Formula & Space group & System & Functional & Remark & Result \\
\hline
nitrogen substituting for oxygen in amorphous indium zinc oxide with In:Zn = 1:5 & - & site average & HSE06 (relaxed in HSE06) & a learned potential made the glass; not checked against measurements, and a related check on crystals missed; the sites that gave a value needn't be typical & ΔE for filling V_O with ½N2 (q = 0 → -1, EF = E_CBM, negative if favorable) 0.62 eV; ΔE for filling V_O with ½N2 (q = +2 → -1, EF = E_CBM, negative if favorable) 0.90 eV \\
a-Al2O3 between two TiN(001) contacts (5.2 extra O/nm²) & - & O atom (bonded to 2 Al at 1.83 to 1.91 Å and 1 Y at 2.26 Å; bonded to the added Y; 4.2 Å into the amorphous Al2O3 from the electrode's outer plane) at Y on Al's site (3.6 Å into the amorphous Al2O3 from the electrode's outer plane) in a stack & r2SCAN meta-GGA & one small model of the interface; the stack has a lower, rebuilt form; includes a wider rearrangement of the stack; atoms move off their sites & q_Bader(O) in the ground state -1.62 e; on-site electron population difference, core-hole state minus ground state, in bands within ~1 eV of EF 0.00 \\
As2Se3 & C2/m, No. 12 & hydrogen dopant on a selenium site, 4i Wyckoff site, 3 As neighbours, mean distance 2.64 Å & r2SCAN+rVV10 & - & QTAIM charge of the H atom with the defect in the +1 charge state -0.24 e; QTAIM charge of the H atom with the defect in the -1 charge state -0.25 e \\
Cl adatom on bare TiN(111), Ti-terminated & - & - & rev-vdW-DF2 & not checked against measurements; the program warned about an electronic state & adatom adsorption energy, E_ads = E(slab+atom) − E(slab) − E(atom) -5.374 eV \\
Zr3Al & Pm-3m, No. 221 & 0.2 at.% Zr-rich & PBEsol + transition-state theory with r2SCAN vibrations & the same calculation in r2SCAN missed its lab check on diffusion in compounds; leaves out a mechanism that could be faster; a lower path may exist & activation energy for net-transport (not tracer) diffusion of Al at 300 °C 3.83 eV; log10 D_Al (cm²/s) at 100 °C, net transport, not tracer -53.6; log10 D_Al (cm²/s) at 300 °C, net transport, not tracer -35.5; log10 D_Al (cm²/s) at 400 °C, net transport, not tracer -30.5 \\
gas-phase reaction Al(C2H5)Br2 → AlBr2 + C2H5 & - & - & PBE0-D3(BJ) & not checked against measurements & ΔH_rxn at 298 K 303.8 kJ/mol; ΔS_rxn (298 K, 1 bar) 179 J/(mol K) \\
the reaction SiH3F* → SiH2F* + H* on Si-terminated MnP-type RhSi(011) (axes b < a < c) & - & - & r2SCAN+rVV10//rev-vdW-DF2 & not checked against measurements & reaction energy relative to isolated adsorbed species, without coadsorbate interactions -0.85 eV \\
ordered Hf0.5Zr0.5O2 & Pc, No. 7 & hydrogen interstitial paired with interstitial oxygen, polar orthorhombic phase, Hf and Zr in alternate (001) planes, charge +1, at a 3-fold site of O, C1 symmetry, local vibrational mode: the 2nd highest of 4, mainly a stretch of O-O & r2SCAN meta-GGA & its lab check passed, but had no case like this & wave number within the harmonic approximation 977 1/cm; ω_harm (¹⁶O→¹⁸O at defect O) 952 1/cm; harmonic LVM frequency (¹⁸O instead of ¹⁶O on one atom 1.45 Å away from the defect oxygen) 947 1/cm \\